ordered AlP₀.₆As₀.₄ (I-4m2, #119)
functional: DFT-PBEsol
long-wavelength refractive index (mean over directions): 2.966

RhF₃ (R-3c, #167)
functional: DFT-HSE06
computed band gap: 3.14 eV